compound & symmetry & method & remark & result \\
\hline
B3 AlSb & - & r2SCAN+SOC & - & n_i at 600 K 2.7e+14 cm^-3; n_i at 900 K 3.4e+16 cm^-3 \\
alpha-Mg3Sb2 & - & HSE06+SOC & - & n_i at 300 K 8.6e+14 cm^-3; n_i at 600 K 3.1e+17 cm^-3; n_i at 900 K 3.1e+18 cm^-3 \\
HfRhBi & F-43m & r2SCAN+SOC & The undoped crystal's own electrons and holes change the coefficient by 10 μV/K or more up to 10¹⁸ per cm³ at 600 K and up to 10¹⁹ at 900 K, and the second set's often at heavier doping and lower temperature too. Those values hang on the gap, and on giving electrons and holes the same relaxation time. HSE06 gives these bands a gap of 0.76 eV & n_i at 300 K 2.4e+14 cm^-3; n_i at 600 K 1.5e+17 cm^-3; n_i at 900 K 1.9e+18 cm^-3 \\
GeO & Pmn21 & r2SCAN+SOC & - & n_i at 600 K 4.1e+14 cm^-3; n_i at 900 K 4.5e+16 cm^-3 \\
monoclinic AgInO(SeO4) & C2/c, no. 15 & r2SCAN+SOC & The undoped crystal's own electrons and holes change the coefficient by 10 μV/K or more up to 10¹⁹ per cm³ at 900 K, and the second set's often at heavier doping and lower temperature too. Those values, of which some even have their sign reversed, hang on the gap, and on giving electrons and holes the same relaxation time. r2SCAN usually makes a gap too narrow. HSE06 gives these bands a gap of 2.26 eV & n_i at 600 K 4.2e+15 cm^-3; n_i at 900 K 2.6e+17 cm^-3 \\
tetragonal MgZnSnSe4 & I-4, no. 82 & r2SCAN+SOC & - & n_i at 900 K 2e+15 cm^-3 \\
monoclinic La3Si3Cl2 & C2/m, no. 12 & HSE06+SOC & - & n_i at 300 K 2.7e+21 cm^-3; n_i at 600 K 2.7e+21 cm^-3; n_i at 900 K 2.7e+21 cm^-3 \\
orthorhombic BaYAuSe3 & Cmcm, no. 63 & r2SCAN+SOC & - & n_i at 900 K 9.4e+15 cm^-3 \\
monoclinic BiSe2 & C2/m, no. 12 & HSE06+SOC & - & n_i at 300 K 1.2e+15 cm^-3; n_i at 600 K 3.6e+17 cm^-3; n_i at 900 K 3.5e+18 cm^-3 \\
rhombohedral InS & R3m, no. 160 & HSE06+SOC & - & n_i at 900 K 8.5e+14 cm^-3 \\
CuTaS3 & Pnma & HSE06+SOC & - & n_i at 600 K 4e+15 cm^-3; n_i at 900 K 3.1e+17 cm^-3 \\
tetragonal AgPdAuF6 & P42nm, no. 102 & HSE06+SOC & - & n_i at 600 K 3.2e+16 cm^-3; n_i at 900 K 1.7e+18 cm^-3 \\